We ran PBE+rVV10L on Ga$_4$TeSe$_3$ (No. 10) (remark: doubtful: it includes the strain energy of another functional's geometry) and found that its ΔH$_f$ is -0.5 eV/atom.

When InPbI$_3$ (No. 63) is calculated with AM05, the ΔH$_f$ is -0.6 eV/atom.

We ran r²SCAN+D4 on In2AlGaS6 (R3) (remark: doubtful: it includes the strain energy of another functional's geometry) and found that its ΔH$_f$ is -0.9 eV/atom.

We ran GGA-PBEsol on TiNb7N8 (Pmm2) and found that its ΔH$_f$ is -1.4 eV/atom.

We ran r²SCAN on In$_2$GaAlSe$_3$S$_3$ (No. 1) and found that its ΔH$_f$ is -0.7 eV/atom.

We ran rev-vdW-DF2 on SrBiS$_2$F (No. 129) and found that its ΔH$_f$ is -1.9 eV/atom.

We ran GGA-PBE on KRbSn2O3 (R-3m) and found that its ΔH$_f$ is -1.4 eV/atom.

We ran SevenNet-l3i5 (machine-learned potential) on Sr$_4$Li$_4$Al$_3$Sn (No. 156) and found that its ΔH$_f$ is -0.2 eV/atom.

We ran r²SCAN on Si$_3$CGe$_2$ (No. 156) (remark: doubtful: it includes the strain energy of another functional's geometry) and found that its ΔH$_f$ is 0.3 eV/atom.

When AuIn$_2$Sn$_2$ (No. 42) is calculated with GGA-PBEsol, the ΔH$_f$ is -0.1 eV/atom.

We ran MACE-MPA-0 (machine-learned potential) on Fe$_6$Ni$_2$As$_3$P (No. 6) and found that its ΔH$_f$ is -0.2 eV/atom.

When Sn$_3$SeTe$_2$ (No. 164) is calculated with GGA-PBE (remark: doubtful: it includes the strain energy of another functional's geometry), the ΔH$_f$ is -0.3 eV/atom.

When InGaAlSb3 (P3m1) is calculated with LDA (remark: doubtful: it includes the strain energy of another functional's geometry), the ΔH$_f$ is -0.1 eV/atom.

When tr3-calcium disilicide is calculated with GGA-PBEsol, the ΔH$_f$ is -0.4 eV/atom. Experimentally, CaSi2 (C12, R-3m) has a formation enthalpy of -151 kJ/mol (298 K).

When a 2D slab of Ba$_4$Zr$_3$SnP$_4$Cl$_4$ is calculated with SevenNet-l3i5 (machine-learned potential), the ΔH$_f$ is -1.1 eV/atom.

We ran GGA-PBEsol on Au$_2$InSnBi$_2$ (No. 160) and found that its ΔH$_f$ is -0.1 eV/atom.

We ran BLYP on A-type yttrium oxide and found that its ΔH$_f$ is -3.7 eV/atom. When Y2O3 (Ia-3) is measured, the formation enthalpy is -1905.3 kJ/mol (298 K).

We ran PET-OMat-S+D3(BJ) (machine-learned potential) on a 2D slab of In$_3$Ga$_3$Se$_4$Te$_2$ (No. 8) (layer number N = 1) and found that its ΔH$_f$ is -0.4 eV/atom.

When KNa$_5$Sb$_2$ (No. 156) is calculated with r²SCAN, the ΔH$_f$ is -0.6 eV/atom.

We ran GGA-PBEsol on BeFeNiSi (No. 216) and found that its ΔH$_f$ is -0.6 eV/atom.

When a 2D slab of Bi$_3$SbS$_2$Te$_4$ (No. 8) (layer number N = 1) is calculated with rev-vdW-DF2, the ΔH$_f$ is -0.2 eV/atom.

When LaYNb$_2$O$_8$ (No. 5) is calculated with RPBE (remark: doubtful: it includes the strain energy of another functional's geometry), the ΔH$_f$ is -3.0 eV/atom.

We ran PET-OMat-S (machine-learned potential) on SnBiInTe$_4$ (No. 160) (remark: doubtful: it includes the strain energy of another functional's geometry) and found that its ΔH$_f$ is -0.3 eV/atom.

We ran r²SCAN on HfWO$_5$ (No. 51) (remark: doubtful: it includes the strain energy of another functional's geometry) and found that its ΔH$_f$ is -2.9 eV/atom.

We ran GGA-PBE on Ta$_2$VC$_3$ (No. 71) (remark: doubtful: it includes the strain energy of another functional's geometry) and found that its ΔH$_f$ is -0.6 eV/atom.

We ran PET-OMat-S (machine-learned potential) on monoclinic InGaAl2S6 (Pm) and found that its ΔH$_f$ is -0.8 eV/atom.

We ran GGA-PBEsol on BaCdPbO$_4$ (No. 107) (remark: doubtful: it includes the strain energy of another functional's geometry) and found that its ΔH$_f$ is -1.3 eV/atom.

When Al$_3$Ge (No. 194) is calculated with MACE-MPA-0 (machine-learned potential), the ΔH$_f$ is 0.1 eV/atom.

When Cs$_3$RbCl$_2$Br$_2$ (No. 139) is calculated with GGA-PBE, the ΔH$_f$ is -1.9 eV/atom.

When HfCoNiSi$_2$ (No. 129) is calculated with LDA (remark: doubtful: it includes the strain energy of another functional's geometry), the ΔH$_f$ is -0.8 eV/atom.

We ran SevenNet-0 (machine-learned potential) on Ba$_2$HfZrSO$_5$ (No. 74) and found that its ΔH$_f$ is -3.0 eV/atom.

We ran PET-MAD-S 1.6 (machine-learned potential) on SbGaSe2Te (R3m) (remark: doubtful: it includes the strain energy of another functional's geometry) and found that its ΔH$_f$ is -0.3 eV/atom.